Computed values

ordered YSe$_{0.8}$S$_{0.2}$ [I4/mmm] was studied in r2SCAN meta-GGA, where its permittivity at 633 nm (ε1) equals -6.1 and its permittivity at 633 nm (ε2) equals 3.3.